First-principles data

compound, space group, method, remark, result
Co8(TeO4)(SO4)7, Cmm2, r2SCAN+U, -, largest atomic moment 2.63 μB; magnetisation 0.00 T; lead of parallel spins over the best other order -7 meV per magnetic atom
Cs2SrB3CN2, C2, r2SCAN+rVV10, the magnetic order is undecided, largest atomic moment 0.06 μB; magnetisation 0.03 T; size of the spin polarisation at Fermi level 19 %
Ti3Si2, P6_3/mmc, r2SCAN meta-GGA, the magnetic order is undecided, largest atomic moment 0.17 μB; magnetisation 0.00 T; size of the spin polarisation at Fermi level 0.00 %; lead of parallel spins over the best other order -2 meV per magnetic atom
Sc2ZrCo3Si3, Pnma, r2SCAN meta-GGA, -, largest atomic moment 0.94 μB; magnetisation 0.00 T; size of the spin polarisation at Fermi level 0.00 %; lead of parallel spins over the best other order -33 meV per magnetic atom
Mg2Cr8Pd9Pt4Cd, P4/mmm, r2SCANh, -, largest atomic moment 3.49 μB; magnetisation 0.00 T; lead of parallel spins over the best other order -290 meV per magnetic atom
La2Tl, Pnma, r2SCAN meta-GGA, -, largest atomic moment 0.41 μB; magnetisation 0.12 T; size of the spin polarisation at Fermi level 68 %; lead of parallel spins over the best other order 18 meV per magnetic atom
BeGa23Nb5PO48, Cm, r2SCANh, the magnetic order is undecided, largest atomic moment 0.19 μB; magnetisation 0.01 T
Cr3Mn13Si6, P4mm, r2SCAN meta-GGA, -, largest atomic moment 3.63 μB; magnetisation 0.17 T; size of the spin polarisation at Fermi level 33 %
Ni2FeTe4, C2/m, r2SCAN meta-GGA, the magnetic order is undecided, largest atomic moment 2.95 μB; magnetisation 0.13 T; size of the spin polarisation at Fermi level 23 %; lead of parallel spins over the best other order 3 meV per magnetic atom
Co2Rh, I4/mmm, r2SCAN meta-GGA, -, largest atomic moment 2.18 μB; magnetisation 1.61 T; size of the spin polarisation at Fermi level 71 %; lead of parallel spins over the best other order 132 meV per magnetic atom
NiCu2Au13, I4/mmm, r2SCAN meta-GGA, the magnetic order is undecided, largest atomic moment 0.25 μB; magnetisation 0.01 T; size of the spin polarisation at Fermi level 0.00 %; lead of parallel spins over the best other order 0.0 meV per magnetic atom
Ni4SiO6, Pmma, r2SCAN+U, -, largest atomic moment 1.70 μB; magnetisation 0.00 T; lead of parallel spins over the best other order -77 meV per magnetic atom
Ni3Pt13Cu2, P-31m, r2SCAN meta-GGA, -, largest atomic moment 1.23 μB; magnetisation 0.15 T; size of the spin polarisation at Fermi level 1 %; lead of parallel spins over the best other order -22 meV per magnetic atom
GdAsO4 (gadolinium arsenate), P4/nbm, r2SCAN meta-GGA, -, largest atomic moment 6.90 μB; magnetisation 0.00 T; lead of parallel spins over the best other order -1 meV per magnetic atom
TlAg8V7F48, P2_1/m, r2SCAN meta-GGA, the magnetic order is undecided, largest atomic moment 0.53 μB; magnetisation 0.00 T; lead of parallel spins over the best other order -1 meV per magnetic atom
SrCaCuO2I2, P4nc, r2SCAN+U+rVV10, -, largest atomic moment 0.58 μB; magnetisation 0.00 T; lead of parallel spins over the best other order -165 meV per magnetic atom